First-principles data

Calculations on the (100) surface of Ni4Pt7 (P-1, triclinic) (4.5 Å thin film) with PBEsol+SOC yield a magnetic moment of 0.28 μB/atom.
Calculations on the (100) surface of Al2AgTi (I-4m2, tetragonal) (3.9 Å thin film) with r2SCAN yield a density of states within about 0.2 eV of the Fermi level of 1.270 states/eV per atom.